Calculated properties

| compound | symmetry | system | functional | remark | WF [eV] | measured |
|---|---|---|---|---|---|---|
| löllingite (iron diarsenide) | - | (100) slab, thickness t = 10.5 Å | PBEsol | doubtful | 4.75 | - |
| Rh (rhodium) | - | (001) slab, thickness t = 15.2 Å | PBEsol | - | 5.21 | Rh (fcc, Fm-3m): work function 4.8 eV (photoelectric) |
| ZrTiGe2Si2 | C2 | (100) surface, 4.4 Å film | PBE | - | 4.08 | - |
| Fe | Fm-3m | (001) surface, 8.5 Å film | LDA | doubtful | 5.24 | Fe (bcc, Im-3m): work function 4.68 eV (single crystal, (001) face) |
| rhombohedral InGaBi2 (11-20) surface | R-3m, No. 166 | thickness t = 8.5 Å | WC | - | 4.16 | - |
| tellurium-I (0001) surface | - | thickness t = 21.8 Å | PBEsol | - | 4.56 | Te (hexagonal, P3121): work function 4.95 eV |
| NbSn2 | Fddd | (010) surface, 7.4 Å film | LDA | - | 4.16 | - |
| orthorhombic Ge3Si2C (100) surface | Imm2, No. 44 | thickness t = 7.2 Å | r2SCAN+D3(BJ) | - | 4.78 | - |
| orthorhombic tungsten diphosphide (010) surface | - | thickness t = 5.6 Å | PBE | - | 5.01 | - |
| TiWTe3S | - | ultrathin sheet | WC | doubtful | 4.90 | - |
| C54 TiSi2 | Fddd | (001) surface, 10.6 Å film | PBEsol | - | 3.76 | TiSi2 (Fddd): work function 3.95 eV |
| rhombohedral PtTe | R-3m, No. 166 | ultrathin sheet, N = 3 layers | PBE | - | 4.49 | - |